Computed values

## Mg3Sb2 (01-11)/SnO2 (101), lattice match 4
r2SCAN+rVV10 with HSE06 band edges results
valence band step from SnO2 to Mg3Sb2: 3.70 eV
conduction band step from SnO2 to Mg3Sb2: 1.36 eV

## ZnCN2 (110)/tetragonal BaTiO3 (110)
r2SCAN+rVV10 with HSE06 band edges results
valence band step from BaTiO3 to ZnCN2: 1.13 eV
conduction band step from BaTiO3 to ZnCN2: 2.76 eV

## SrBi2Ta2O9 (100)/Si (110), lattice match 2
r2SCAN+rVV10 with HSE06 band edges results
valence band step from Si to SrBi2Ta2O9: -3.08 eV
conduction band step from Si to SrBi2Ta2O9: -0.464 eV

## MgBr2 (0001)/GaAs (110), lattice match 3
r2SCAN+rVV10 with HSE06 band edges results
valence band step from GaAs to MgBr2: -2.75 eV
conduction band step from GaAs to MgBr2: 1.41 eV

## ThO2 (110)/IrP3 (110)
r2SCAN+rVV10 with HSE06 band edges results
valence band step from IrP3 to ThO2: -3.96 eV
conduction band step from IrP3 to ThO2: 1.38 eV

## R-3m Ba2PCl(10-14) on P63/mmc BaAgSb(10-10)
r2SCAN+rVV10 with HSE06 band edges results
valence band step from BaAgSb to Ba2PCl: -1.19 eV
conduction band step from BaAgSb to Ba2PCl: 0.266 eV

## Pnma BaI2(100) on P63mc ZnO(11-20)
r2SCAN+rVV10 with HSE06 band edges results
valence band step from ZnO to BaI2: 0.602 eV
conduction band step from ZnO to BaI2: 1.98 eV

## SrY2O4 (100)/Gd3BiO3 (001)
r2SCAN+rVV10 with HSE06 band edges results
remark: 4f levels left out
valence band step from Gd3BiO3 to SrY2O4: -4.53 eV
conduction band step from Gd3BiO3 to SrY2O4: 0.147 eV